Relaxed structures from a DFT study of As substituting for Si at the coincidence interface of tetragonal MoSi2(110) with N-terminated wurtzite AlN(000-1)

They can include metastable forms and reference structures, such as a clean host or a free molecule. Learned potentials proposed many of the starting structures, and made any amorphous part.

A periodic cell (Al36AsMo27N36Si53), relaxed in r2SCAN with the first 30 atoms held:
153
Lattice="9.0347 0 0 4.4959 7.8367 0 1.1527 0.6486 26.192" pbc="T T T"
N 10.333 1.207 21.511
N 4.281 1.218 21.628
N 7.326 1.229 21.636
N 5.795 3.817 21.647
N 8.833 3.816 21.558
N 11.825 3.796 21.621
N 13.349 6.432 21.631
N 7.306 6.453 21.562
N 10.301 6.428 21.676
Al 10.304 2.911 22.219
Al 7.253 8.177 22.232
Al 4.296 2.95 22.343
Al 7.338 2.995 22.297
Al 8.756 5.531 22.294
Al 5.85 5.563 22.297
Al 11.84 5.551 22.33
Al 10.307 8.196 22.339
Al 13.354 8.193 22.272
Si 12.154 7.495 24.739
Mo 9.971 0.997 24.803
Si 7.702 2.291 24.816
Si 9.954 3.616 24.793
Mo 7.682 4.904 24.838
Si 5.426 6.222 24.814
Si 9.951 6.218 24.806
Si 7.698 7.517 24.796
Si 3.211 2.314 24.908
Si 5.39 3.575 24.898
Mo 12.213 4.898 24.947
Mo 5.437 1.001 24.951
Si 7.651 4.905 0.845
Si 12.192 7.535 0.823
Si 0.882 0.984 0.879
Si 5.41 0.987 0.883
Mo 7.671 2.301 0.889
Si 5.421 3.613 0.882
Si 9.93 3.613 0.878
Si 3.138 4.91 0.879
Mo 5.404 6.219 0.888
Mo 9.924 6.221 0.917
Si 7.666 7.525 0.882
Mo 3.151 2.298 0.957
Si 6.554 1.65 3.138
Si 8.781 2.944 3.139
Si 4.29 5.576 3.135
Si 8.803 5.572 3.135
Si 6.52 6.863 3.144
Si 11.036 6.866 3.132
Mo 4.288 0.341 3.178
Mo 8.804 0.339 3.152
Si 2.033 1.649 3.155
Si 4.276 2.948 3.159
Mo 6.539 4.261 3.158
Mo 11.055 4.258 3.169
Si 0.886 0.984 5.402
Si 5.399 0.983 5.422
Mo 3.152 2.31 5.429
Mo 7.663 2.288 5.41
Si 5.426 3.612 5.418
Si 9.933 3.611 5.383
Si 3.143 4.909 5.38
Si 7.646 4.904 5.407
Mo 5.404 6.225 5.415
Mo 9.921 6.207 5.425
Si 7.675 7.534 5.428
Si 12.18 7.53 5.401
Si 8.756 2.937 7.607
Si 4.299 5.573 7.633
Mo 4.283 0.341 7.697
Mo 8.802 0.344 7.672
Si 2.046 1.637 7.658
Si 6.543 1.637 7.71
Si 4.299 2.92 7.691
Mo 11.055 4.25 7.669
Mo 6.54 4.254 7.667
Si 8.764 5.601 7.67
Si 6.522 6.872 7.699
Si 11.026 6.875 7.662
As 9.847 3.728 9.8
Si 3.282 4.8 9.762
Si 0.946 0.932 9.886
Mo 7.699 2.336 9.894
Mo 5.369 6.18 9.886
Mo 9.877 6.236 9.902
Si 12.11 7.542 9.89
Mo 3.202 2.257 9.966
Si 5.474 3.565 9.995
Si 7.577 4.96 10.047
Si 7.694 7.47 10.093
Si 5.402 1.048 10.217
Mo 11.837 5.754 11.947
Mo 10.292 2.789 11.977
Mo 8.817 0.333 12.061
Si 2.338 0.471 12.203
Si 3.74 3.404 12.219
Si 7.818 2.609 12.328
Si 9.389 5.173 12.264
Si 5.28 5.855 12.297
Si 10.765 8.05 12.271
N 4.275 2.982 13.923
N 7.321 8.175 13.948
N 5.802 0.347 14.01
N 7.308 2.949 14.002
N 8.84 5.546 13.965
N 5.809 5.561 13.969
N 10.337 2.933 14.151
N 11.82 5.576 14.155
N 13.334 8.17 14.215
Al 4.301 1.243 14.59
Al 5.791 3.818 14.6
Al 7.335 6.427 14.586
Al 1.306 1.208 14.712
Al 7.328 1.196 14.711
Al 2.772 3.847 14.708
Al 8.839 3.81 14.689
Al 4.274 6.436 14.732
Al 10.327 6.438 14.692
N 4.312 1.224 16.487
N 5.804 3.822 16.489
N 7.31 6.43 16.479
N 1.311 1.202 16.586
N 7.301 1.22 16.578
N 2.806 3.83 16.583
N 8.803 3.831 16.558
N 4.302 6.422 16.601
N 10.306 6.45 16.57
Al 4.306 2.953 17.193
Al 7.298 2.959 17.204
Al 10.329 2.954 17.187
Al 5.811 5.556 17.189
Al 8.808 5.572 17.197
Al 11.818 5.569 17.23
Al 7.318 8.171 17.167
Al 10.294 8.185 17.22
Al 13.319 8.173 17.2
N 7.316 8.171 19.038
N 4.308 2.949 19.075
N 7.3 2.955 19.08
N 10.326 2.958 19.055
N 5.805 5.553 19.072
N 8.815 5.57 19.069
N 11.815 5.567 19.115
N 10.303 8.176 19.105
N 13.306 8.171 19.076
Al 1.299 1.207 19.651
Al 4.301 1.214 19.744
Al 7.318 1.215 19.749
Al 2.794 3.816 19.733
Al 8.82 3.824 19.696
Al 4.299 6.434 19.743
Al 7.308 6.439 19.702
Al 5.801 3.821 19.751
Al 10.308 6.435 19.778

A periodic cell (Al36AsMo27N36Si53), relaxed in r2SCAN with the first 30 atoms held:
153
Lattice="9.0347 0 0 4.4959 7.8367 0 1.1527 0.6486 26.192" pbc="T T T"
N 10.333 1.207 21.511
N 4.281 1.218 21.628
N 7.326 1.229 21.636
N 5.795 3.817 21.647
N 8.833 3.816 21.558
N 11.825 3.796 21.621
N 13.349 6.432 21.631
N 7.306 6.453 21.562
N 10.301 6.428 21.676
Al 10.304 2.911 22.219
Al 7.253 8.177 22.232
Al 4.296 2.95 22.343
Al 7.338 2.995 22.297
Al 8.756 5.531 22.294
Al 5.85 5.563 22.297
Al 11.84 5.551 22.33
Al 10.307 8.196 22.339
Al 13.354 8.193 22.272
Si 12.154 7.495 24.739
Mo 9.971 0.997 24.803
Si 7.702 2.291 24.816
Si 9.954 3.616 24.793
Mo 7.682 4.904 24.838
Si 5.426 6.222 24.814
Si 9.951 6.218 24.806
Si 7.698 7.517 24.796
Si 3.211 2.314 24.908
Si 5.39 3.575 24.898
Mo 12.213 4.898 24.947
Mo 5.437 1.001 24.951
Si 7.651 4.903 0.845
Si 12.192 7.533 0.824
Si 0.882 0.982 0.88
Si 5.41 0.985 0.884
Mo 7.671 2.299 0.889
Si 5.42 3.611 0.884
Si 9.93 3.611 0.88
Si 3.138 4.909 0.88
Mo 5.403 6.217 0.888
Mo 9.924 6.22 0.916
Si 7.666 7.523 0.885
Mo 3.15 2.296 0.956
Si 6.554 1.646 3.145
Si 8.781 2.941 3.141
Si 4.289 5.572 3.137
Si 8.802 5.568 3.137
Si 6.519 6.859 3.147
Si 11.035 6.862 3.134
Mo 4.287 0.338 3.177
Mo 8.802 0.335 3.151
Si 2.032 1.645 3.154
Si 4.276 2.944 3.161
Mo 6.539 4.256 3.159
Mo 11.054 4.254 3.168
Si 0.887 0.977 5.406
Si 5.401 0.978 5.433
Mo 3.153 2.3 5.429
Mo 7.67 2.28 5.413
Si 5.427 3.608 5.408
Si 9.928 3.603 5.383
Si 3.142 4.904 5.388
Si 7.647 4.897 5.426
Mo 5.401 6.222 5.414
Mo 9.92 6.207 5.419
Si 7.672 7.526 5.42
Si 12.183 7.524 5.402
Si 8.769 2.934 7.644
Mo 6.554 4.262 7.641
Mo 4.292 0.33 7.706
Mo 8.805 0.329 7.678
Si 2.039 1.632 7.667
Si 6.545 1.648 7.715
Si 4.295 2.92 7.672
Mo 11.051 4.251 7.651
Si 4.306 5.546 7.655
Si 8.778 5.585 7.67
Si 6.522 6.86 7.703
Si 11.035 6.864 7.653
Si 9.848 3.707 9.752
Si 3.175 4.792 9.757
Si 0.932 0.96 9.884
Mo 3.142 2.243 9.909
Mo 7.702 2.33 9.907
Si 7.651 4.956 9.928
Mo 5.365 6.15 9.894
Mo 9.883 6.232 9.939
Si 12.136 7.524 9.887
Si 5.377 0.974 10.063
Si 7.667 7.45 10.149
As 5.434 3.539 10.394
Mo 10.337 2.768 11.923
Mo 11.866 5.753 11.949
Mo 8.799 0.362 12.055
Si 2.318 0.436 12.227
Si 9.414 5.131 12.236
Si 10.755 8.062 12.217
Si 7.869 2.659 12.334
Si 3.8 3.429 12.251
Si 5.302 5.95 12.319
N 4.283 2.995 13.946
N 8.85 5.542 13.941
N 5.79 0.358 13.971
N 7.32 2.97 13.997
N 5.812 5.582 13.978
N 7.31 8.177 13.965
N 10.356 2.94 14.143
N 8.827 0.353 14.217
N 11.828 5.584 14.154
Al 4.297 1.247 14.588
Al 5.803 3.837 14.603
Al 7.35 6.427 14.589
Al 1.3 1.221 14.716
Al 7.314 1.21 14.695
Al 8.859 3.817 14.69
Al 2.775 3.859 14.722
Al 10.329 6.449 14.668
Al 4.273 6.455 14.737
N 4.312 1.23 16.485
N 5.808 3.832 16.491
N 7.317 6.433 16.482
N 1.31 1.209 16.59
N 7.295 1.228 16.567
N 2.808 3.837 16.592
N 8.81 3.836 16.558
N 4.304 6.431 16.604
N 10.307 6.458 16.555
Al 4.31 2.959 17.193
Al 7.3 2.965 17.201
Al 10.332 2.959 17.192
Al 5.814 5.564 17.19
Al 8.814 5.578 17.196
Al 11.818 5.579 17.228
Al 7.318 8.176 17.166
Al 10.294 8.191 17.216
Al 13.315 8.183 17.198
N 7.317 8.174 19.037
N 4.31 2.952 19.075
N 7.301 2.958 19.078
N 10.328 2.962 19.058
N 5.806 5.557 19.072
N 8.817 5.573 19.068
N 11.815 5.572 19.114
N 10.303 8.179 19.102
N 13.305 8.176 19.075
Al 1.299 1.21 19.651
Al 4.301 1.217 19.743
Al 7.318 1.219 19.749
Al 2.796 3.82 19.733
Al 8.821 3.827 19.696
Al 4.3 6.439 19.742
Al 7.31 6.442 19.701
Al 5.802 3.824 19.751
Al 10.309 6.439 19.778

A periodic cell (Al36AsMo27N36Si53), relaxed in r2SCAN with the first 30 atoms held:
153
Lattice="9.0347 0 0 4.4959 7.8367 0 1.1527 0.6486 26.192" pbc="T T T"
N 10.333 1.207 21.511
N 4.281 1.218 21.628
N 7.326 1.229 21.636
N 5.795 3.817 21.647
N 8.833 3.816 21.558
N 11.825 3.796 21.621
N 13.349 6.432 21.631
N 7.306 6.453 21.562
N 10.301 6.428 21.676
Al 10.304 2.911 22.219
Al 7.253 8.177 22.232
Al 4.296 2.95 22.343
Al 7.338 2.995 22.297
Al 8.756 5.531 22.294
Al 5.85 5.563 22.297
Al 11.84 5.551 22.33
Al 10.307 8.196 22.339
Al 13.354 8.193 22.272
Si 12.154 7.495 24.739
Mo 9.971 0.997 24.803
Si 7.702 2.291 24.816
Si 9.954 3.616 24.793
Mo 7.682 4.904 24.838
Si 5.426 6.222 24.814
Si 9.951 6.218 24.806
Si 7.698 7.517 24.796
Si 3.211 2.314 24.908
Si 5.39 3.575 24.898
Mo 12.213 4.898 24.947
Mo 5.437 1.001 24.951
Si 7.654 4.909 0.847
Si 12.194 7.539 0.824
Si 0.885 0.988 0.881
Si 5.412 0.991 0.885
Mo 7.674 2.305 0.889
Si 5.423 3.616 0.883
Si 9.933 3.617 0.88
Si 3.14 4.913 0.881
Mo 5.406 6.222 0.888
Mo 9.927 6.225 0.915
Si 7.668 7.529 0.884
Mo 3.153 2.301 0.956
Si 6.56 1.659 3.144
Si 8.787 2.952 3.142
Si 4.294 5.583 3.138
Si 8.807 5.58 3.137
Si 6.526 6.871 3.148
Si 11.041 6.873 3.132
Mo 4.295 0.348 3.177
Mo 8.809 0.347 3.151
Si 2.038 1.656 3.157
Si 4.281 2.956 3.161
Mo 6.543 4.267 3.158
Mo 11.059 4.266 3.168
Si 0.891 0.995 5.405
Si 5.408 0.994 5.417
Mo 3.158 2.314 5.423
Mo 7.677 2.299 5.415
Si 5.433 3.624 5.43
Si 9.935 3.617 5.391
Si 3.148 4.919 5.382
Si 7.654 4.914 5.405
Mo 5.406 6.24 5.412
Mo 9.925 6.22 5.424
Si 7.678 7.542 5.435
Si 12.188 7.542 5.404
Mo 6.524 4.257 7.638
Si 4.308 5.588 7.641
Mo 4.287 0.356 7.701
Mo 8.81 0.357 7.678
Si 2.042 1.656 7.655
Si 6.556 1.662 7.712
Si 4.303 2.934 7.673
Si 8.769 2.975 7.664
Mo 11.062 4.266 7.652
Si 8.785 5.597 7.668
Si 6.533 6.87 7.71
Si 11.036 6.891 7.665
Si 3.228 4.816 9.744
Si 9.896 3.739 9.766
Si 0.937 0.998 9.89
Mo 7.716 2.373 9.914
Si 5.435 3.567 9.928
Mo 5.381 6.193 9.896
Mo 9.939 6.276 9.893
Si 12.14 7.566 9.883
Mo 3.196 2.283 9.951
Si 7.708 7.54 10.022
Si 5.416 1.068 10.197
As 7.66 4.989 10.447
Mo 10.27 2.771 11.95
Mo 11.785 5.755 11.921
Mo 8.824 0.306 12.053
Si 2.328 0.437 12.183
Si 3.736 3.414 12.202
Si 9.328 5.101 12.284
Si 5.226 5.808 12.305
Si 10.771 8.07 12.261
Si 7.818 2.554 12.351
N 4.258 2.973 13.911
N 7.309 8.152 13.934
N 7.298 2.924 14.012
N 5.783 5.538 13.969
N 8.822 5.52 13.978
N 10.287 8.172 14.001
N 11.793 5.566 14.14
N 10.326 2.916 14.152
N 13.323 8.147 14.216
Al 4.286 1.23 14.575
Al 5.778 3.795 14.6
Al 7.313 6.407 14.582
Al 1.296 1.191 14.702
Al 7.318 1.172 14.719
Al 2.754 3.836 14.699
Al 8.829 3.784 14.701
Al 4.25 6.417 14.733
Al 10.305 6.428 14.691
N 4.302 1.213 16.478
N 5.794 3.808 16.489
N 7.297 6.417 16.477
N 1.302 1.188 16.582
N 7.291 1.205 16.583
N 2.796 3.82 16.578
N 8.793 3.816 16.566
N 4.289 6.407 16.601
N 10.294 6.44 16.568
Al 4.295 2.941 17.189
Al 7.287 2.945 17.207
Al 10.322 2.94 17.185
Al 5.8 5.543 17.188
Al 8.796 5.56 17.197
Al 11.805 5.557 17.23
Al 7.309 8.159 17.162
Al 10.282 8.175 17.219
Al 13.312 8.159 17.2
N 7.312 8.164 19.035
N 4.302 2.942 19.073
N 7.294 2.947 19.082
N 10.322 2.951 19.054
N 5.799 5.546 19.071
N 8.809 5.563 19.069
N 11.808 5.56 19.115
N 10.297 8.17 19.105
N 13.302 8.163 19.076
Al 1.294 1.2 19.651
Al 4.295 1.208 19.743
Al 7.313 1.208 19.749
Al 2.79 3.81 19.733
Al 8.816 3.817 19.695
Al 4.294 6.428 19.742
Al 7.302 6.433 19.701
Al 5.795 3.814 19.751
Al 10.302 6.429 19.778

A slab (Al36Mo27N36Si54, net moment 6.1 μB), relaxed in r2SCAN with the first 30 atoms held:
153
Lattice="9.0347 0 0 4.4959 7.8367 0 0 0 37.78" pbc="T T F"
N 1.298 1.207 13.974
N 8.833 3.816 14.021
N 7.306 6.453 14.024
N 4.281 1.218 14.091
N 7.326 1.229 14.098
N 2.79 3.796 14.084
N 5.795 3.817 14.109
N 4.314 6.432 14.093
N 10.301 6.428 14.138
Al 2.757 0.34 14.695
Al 8.858 0.356 14.735
Al 10.304 2.911 14.682
Al 5.811 0.359 14.801
Al 4.296 2.95 14.805
Al 7.338 2.995 14.759
Al 8.756 5.531 14.757
Al 5.85 5.563 14.759
Al 11.84 5.551 14.793
Si 12.154 7.495 17.202
Mo 0.936 0.997 17.265
Si 7.702 2.291 17.278
Si 9.954 3.616 17.256
Mo 7.682 4.904 17.3
Si 5.426 6.222 17.276
Si 9.951 6.218 17.268
Si 7.698 7.517 17.259
Mo 5.437 1.001 17.413
Si 3.211 2.314 17.371
Si 5.39 3.575 17.36
Mo 3.178 4.898 17.41
N 2.804 0.339 6.504
N 7.312 2.949 6.503
N 11.822 5.565 6.502
N 5.815 0.337 6.748
N 4.301 2.952 6.748
N 5.798 5.563 6.749
N 8.823 0.338 6.755
N 10.325 2.952 6.754
N 8.813 5.564 6.752
Al 1.367 1.169 7.095
Al 4.24 1.17 7.099
Al 7.317 1.293 7.105
Al 5.878 3.781 7.101
Al 8.745 3.782 7.1
Al 2.797 3.908 7.103
Al 4.221 6.392 7.107
Al 10.39 6.395 7.108
Al 7.305 6.516 7.096
N 1.291 1.211 9.038
N 4.319 1.214 9.04
N 7.315 1.209 9.046
N 2.801 3.827 9.043
N 5.804 3.824 9.04
N 8.817 3.826 9.04
N 4.293 6.432 9.047
N 7.305 6.429 9.037
N 10.32 6.439 9.047
Al 2.809 0.339 9.615
Al 8.819 0.336 9.634
Al 4.304 2.952 9.643
Al 7.31 2.951 9.638
Al 10.328 2.956 9.621
Al 5.799 5.561 9.64
Al 8.817 5.567 9.637
Al 5.815 0.338 9.659
Al 11.822 5.565 9.657
N 2.812 0.34 11.521
N 8.813 0.332 11.546
N 10.33 2.957 11.526
N 8.819 5.569 11.546
N 5.814 0.336 11.583
N 4.303 2.951 11.559
N 7.306 2.951 11.554
N 5.797 5.557 11.556
N 11.819 5.565 11.58
Al 1.296 1.209 12.087
Al 8.822 3.825 12.13
Al 7.309 6.439 12.132
Al 4.303 1.213 12.171
Al 7.32 1.215 12.182
Al 2.796 3.818 12.167
Al 5.803 3.821 12.177
Al 4.298 6.434 12.18
Al 10.311 6.433 12.21
Si 4.324 0.341 19.537
Si 8.852 0.349 19.479
Si 2.035 1.634 19.532
Si 6.562 1.639 19.538
Mo 8.826 2.95 19.545
Si 6.575 4.263 19.536
Si 11.086 4.262 19.536
Si 4.291 5.558 19.536
Si 8.802 5.553 19.501
Mo 6.556 6.869 19.543
Mo 4.305 2.948 19.616
Mo 11.077 6.871 19.569
Mo 0.924 0.99 21.814
Mo 5.446 0.992 21.831
Si 3.187 2.302 21.815
Si 7.713 2.304 21.801
Si 5.429 3.6 21.82
Si 9.939 3.598 21.801
Mo 3.171 4.91 21.829
Mo 7.692 4.911 21.819
Si 5.439 6.223 21.793
Si 9.957 6.222 21.795
Si 7.673 7.513 21.795
Si 12.189 7.516 21.789
Si 4.329 0.347 24.057
Si 8.843 0.347 24.057
Si 2.045 1.642 24.064
Si 6.562 1.642 24.072
Mo 4.306 2.958 24.085
Mo 8.826 2.95 24.084
Si 6.578 4.264 24.081
Si 11.087 4.258 24.072
Si 4.287 5.554 24.057
Si 8.803 5.552 24.071
Mo 6.555 6.87 24.072
Mo 11.072 6.861 24.082
Mo 0.932 1.011 26.325
Mo 5.451 0.997 26.324
Si 5.436 6.21 26.293
Si 9.941 6.22 26.329
Si 7.691 7.513 26.302
Si 12.188 7.526 26.32
Si 3.2 2.305 26.354
Si 7.716 2.31 26.363
Si 5.424 3.594 26.366
Si 9.93 3.592 26.37
Mo 3.164 4.905 26.365
Mo 7.694 4.889 26.366
Mo 6.523 6.885 28.438
Si 4.281 5.662 28.501
Mo 11.082 6.923 28.538
Si 4.367 0.293 28.58
Si 8.84 0.37 28.555
Si 2.089 1.533 28.561
Si 6.566 1.653 28.558
Mo 4.307 2.89 28.598
Si 10.973 4.362 28.576
Mo 8.838 2.978 28.688
Si 6.52 4.177 28.659
Si 8.774 5.609 28.689
Mo 2.418 2.953 30.561
Mo 5.287 5.295 30.64
Mo 1.116 0.516 30.704
Si 11.754 5.291 30.677
Si 12.476 7.408 30.698
Si 7.586 4.239 30.833
Si 7.475 6.611 30.78
Si 3.808 1.02 30.884
Si 9.136 2.675 31.332

A slab (Al36AsMo27N36Si53, net moment 6.1 μB), relaxed in r2SCAN with the first 30 atoms held:
153
Lattice="9.0347 0 0 4.4959 7.8367 0 0 0 37.78" pbc="T T F"
N 1.298 1.207 13.974
N 8.833 3.816 14.021
N 7.306 6.453 14.024
N 4.281 1.218 14.091
N 7.326 1.229 14.098
N 2.79 3.796 14.084
N 5.795 3.817 14.109
N 4.314 6.432 14.093
N 10.301 6.428 14.138
Al 2.757 0.34 14.695
Al 8.858 0.356 14.735
Al 10.304 2.911 14.682
Al 5.811 0.359 14.801
Al 4.296 2.95 14.805
Al 7.338 2.995 14.759
Al 8.756 5.531 14.757
Al 5.85 5.563 14.759
Al 11.84 5.551 14.793
Si 12.154 7.495 17.202
Mo 0.936 0.997 17.265
Si 7.702 2.291 17.278
Si 9.954 3.616 17.256
Mo 7.682 4.904 17.3
Si 5.426 6.222 17.276
Si 9.951 6.218 17.268
Si 7.698 7.517 17.259
Mo 5.437 1.001 17.413
Si 3.211 2.314 17.371
Si 5.39 3.575 17.36
Mo 3.178 4.898 17.41
N 5.815 0.337 6.5
N 10.325 2.952 6.505
N 5.798 5.563 6.502
N 4.301 2.95 6.748
N 7.311 2.95 6.75
N 11.822 5.565 6.749
N 2.804 0.339 6.754
N 8.823 0.337 6.755
N 8.813 5.565 6.752
Al 4.383 1.169 7.102
Al 7.246 1.169 7.107
Al 1.295 1.292 7.095
Al 2.726 3.784 7.099
Al 8.888 3.782 7.097
Al 5.806 3.906 7.101
Al 4.364 6.392 7.105
Al 7.233 6.392 7.099
Al 10.318 6.519 7.108
N 1.294 1.206 9.038
N 4.314 1.214 9.042
N 7.317 1.212 9.046
N 2.803 3.83 9.041
N 5.806 3.82 9.04
N 8.812 3.826 9.038
N 4.29 6.432 9.046
N 7.307 6.433 9.039
N 10.322 6.437 9.048
Al 2.809 0.339 9.621
Al 8.819 0.335 9.634
Al 4.303 2.952 9.643
Al 7.31 2.951 9.641
Al 10.327 2.956 9.615
Al 5.799 5.561 9.637
Al 8.817 5.567 9.637
Al 5.815 0.338 9.658
Al 11.822 5.565 9.658
N 2.812 0.34 11.526
N 8.813 0.332 11.546
N 10.33 2.957 11.522
N 8.819 5.568 11.546
N 5.814 0.336 11.581
N 4.303 2.951 11.559
N 7.306 2.951 11.557
N 5.797 5.557 11.553
N 11.819 5.565 11.581
Al 1.296 1.209 12.087
Al 8.822 3.824 12.129
Al 7.308 6.438 12.132
Al 4.303 1.213 12.172
Al 7.32 1.215 12.182
Al 2.795 3.818 12.166
Al 5.802 3.821 12.177
Al 4.298 6.434 12.18
Al 10.311 6.432 12.21
Si 4.324 0.34 19.537
Si 8.851 0.348 19.476
Si 2.034 1.633 19.529
Si 6.561 1.637 19.537
Mo 8.826 2.95 19.549
Si 6.576 4.264 19.533
Si 11.087 4.262 19.535
Si 4.291 5.558 19.534
Si 8.802 5.553 19.499
Mo 6.556 6.869 19.548
Mo 4.305 2.948 19.617
Mo 11.077 6.87 19.573
Mo 0.922 0.988 21.815
Mo 5.444 0.991 21.838
Si 3.188 2.301 21.808
Si 7.711 2.303 21.798
Si 5.432 3.601 21.81
Si 9.937 3.597 21.798
Mo 3.174 4.911 21.836
Mo 7.694 4.91 21.823
Si 5.441 6.224 21.798
Si 9.958 6.223 21.794
Si 7.671 7.51 21.801
Si 12.187 7.514 21.786
Si 8.835 0.335 24.041
Si 2.038 1.63 24.044
Si 4.327 0.34 24.069
Si 6.557 1.635 24.078
Mo 8.829 2.944 24.092
Mo 4.311 2.959 24.08
Si 6.584 4.265 24.07
Si 11.091 4.268 24.057
Si 4.293 5.559 24.074
Si 8.806 5.554 24.073
Mo 6.556 6.869 24.093
Mo 11.07 6.864 24.094
Si 3.208 2.313 26.246
Mo 0.902 0.982 26.318
Si 7.706 2.302 26.348
Si 5.438 3.6 26.335
Si 9.952 3.604 26.332
Si 12.191 7.515 26.33
Mo 5.432 0.999 26.355
Mo 3.188 4.909 26.364
Mo 7.7 4.89 26.356
Si 5.453 6.205 26.362
Si 9.952 6.218 26.356
Si 7.681 7.495 26.369
Si 2.104 1.608 28.282
Mo 11.041 6.921 28.527
Si 8.756 0.393 28.57
Si 6.546 1.631 28.628
Mo 4.274 2.916 28.577
Mo 8.907 2.959 28.646
Si 6.659 4.182 28.641
Si 4.365 5.474 28.61
Si 8.828 5.578 28.614
Mo 6.59 6.789 28.625
Si 4.336 0.28 28.721
Si 11.077 4.322 28.651
Mo 2.281 1.391 30.576
Mo 4.353 6.911 30.602
Si 8.722 1.543 30.799
Mo 3.643 4.009 30.766
Si 6.016 4.96 30.849
Si 11.025 5.93 30.809
Si 10.14 3.627 30.895
As 4.77 1.772 31.046
Si 6.926 6.945 31.245

A slab (Al36Mo27N36Si54, net moment 6.1 μB), relaxed in r2SCAN with the first 30 atoms held:
153
Lattice="9.0347 0 0 4.4959 7.8367 0 0 0 37.78" pbc="T T F"
N 1.298 1.207 13.974
N 8.833 3.816 14.021
N 7.306 6.453 14.024
N 4.281 1.218 14.091
N 7.326 1.229 14.098
N 2.79 3.796 14.084
N 5.795 3.817 14.109
N 4.314 6.432 14.093
N 10.301 6.428 14.138
Al 2.757 0.34 14.695
Al 8.858 0.356 14.735
Al 10.304 2.911 14.682
Al 5.811 0.359 14.801
Al 4.296 2.95 14.805
Al 7.338 2.995 14.759
Al 8.756 5.531 14.757
Al 5.85 5.563 14.759
Al 11.84 5.551 14.793
Si 12.154 7.495 17.202
Mo 0.936 0.997 17.265
Si 7.702 2.291 17.278
Si 9.954 3.616 17.256
Mo 7.682 4.904 17.3
Si 5.426 6.222 17.276
Si 9.951 6.218 17.268
Si 7.698 7.517 17.259
Mo 5.437 1.001 17.413
Si 3.211 2.314 17.371
Si 5.39 3.575 17.36
Mo 3.178 4.898 17.41
N 5.815 0.337 6.499
N 10.325 2.952 6.505
N 5.798 5.563 6.502
N 4.301 2.95 6.748
N 11.822 5.565 6.749
N 2.804 0.339 6.754
N 8.823 0.337 6.755
N 7.311 2.95 6.75
N 8.813 5.565 6.752
Al 4.383 1.169 7.102
Al 7.245 1.169 7.107
Al 1.295 1.293 7.095
Al 2.726 3.784 7.099
Al 8.888 3.782 7.097
Al 5.806 3.906 7.101
Al 4.364 6.392 7.105
Al 7.233 6.392 7.099
Al 10.318 6.52 7.108
N 1.294 1.206 9.038
N 4.314 1.214 9.042
N 7.317 1.212 9.046
N 2.803 3.83 9.04
N 5.806 3.82 9.04
N 8.812 3.826 9.038
N 4.29 6.432 9.046
N 7.307 6.433 9.039
N 10.322 6.437 9.048
Al 2.809 0.339 9.621
Al 8.819 0.335 9.634
Al 4.303 2.952 9.643
Al 7.31 2.951 9.641
Al 10.327 2.956 9.615
Al 5.799 5.561 9.637
Al 8.817 5.566 9.637
Al 5.815 0.338 9.658
Al 11.822 5.565 9.658
N 2.812 0.34 11.526
N 8.813 0.332 11.546
N 10.33 2.957 11.522
N 8.819 5.568 11.546
N 5.814 0.336 11.581
N 4.303 2.951 11.559
N 7.306 2.951 11.557
N 5.797 5.557 11.553
N 11.819 5.565 11.581
Al 1.296 1.209 12.087
Al 8.822 3.824 12.129
Al 7.309 6.438 12.132
Al 4.303 1.213 12.172
Al 7.32 1.215 12.182
Al 2.796 3.818 12.166
Al 5.802 3.821 12.177
Al 4.298 6.434 12.18
Al 10.311 6.432 12.21
Si 4.324 0.34 19.538
Si 8.851 0.348 19.477
Si 2.034 1.633 19.529
Si 6.562 1.637 19.538
Mo 8.826 2.949 19.548
Si 6.576 4.263 19.533
Si 11.087 4.262 19.535
Si 4.291 5.558 19.534
Si 8.802 5.553 19.5
Mo 6.557 6.869 19.547
Mo 4.304 2.948 19.616
Mo 11.077 6.87 19.571
Mo 0.922 0.988 21.813
Mo 5.444 0.991 21.837
Si 3.188 2.3 21.807
Si 7.71 2.302 21.799
Si 5.432 3.6 21.81
Si 9.937 3.597 21.799
Mo 3.173 4.911 21.834
Mo 7.694 4.911 21.821
Si 5.441 6.224 21.798
Si 9.958 6.223 21.794
Si 7.673 7.511 21.802
Si 12.187 7.514 21.788
Si 8.833 0.335 24.043
Si 2.036 1.629 24.044
Si 4.329 0.341 24.079
Si 6.557 1.634 24.084
Mo 8.828 2.942 24.09
Mo 4.312 2.956 24.075
Si 6.585 4.265 24.065
Si 11.09 4.268 24.059
Si 4.292 5.56 24.074
Si 8.809 5.556 24.069
Mo 6.556 6.87 24.088
Mo 11.07 6.867 24.09
Si 3.203 2.307 26.239
Mo 0.897 0.984 26.321
Si 5.442 3.601 26.317
Si 9.95 3.605 26.33
Mo 7.705 4.891 26.343
Si 12.187 7.516 26.341
Mo 5.432 0.997 26.37
Si 7.701 2.297 26.36
Mo 3.186 4.911 26.35
Si 5.449 6.207 26.355
Si 9.96 6.219 26.356
Si 7.684 7.501 26.369
Si 2.089 1.639 28.284
Mo 4.265 2.958 28.532
Mo 11.054 6.901 28.543
Si 8.758 0.385 28.584
Si 6.651 4.176 28.582
Si 4.37 5.486 28.613
Si 8.831 5.574 28.587
Mo 6.599 6.782 28.598
Mo 8.912 2.966 28.651
Si 11.083 4.312 28.652
Si 4.317 0.269 28.754
Si 6.53 1.626 28.763
Mo 2.473 1.316 30.547
Mo 4.453 6.906 30.625
Si 8.828 1.526 30.818
Si 4.996 1.739 30.761
Mo 3.738 3.916 30.766
Si 6.07 4.919 30.796
Si 11.176 5.855 30.794
Si 10.234 3.538 30.922
Si 7.056 6.861 31.194
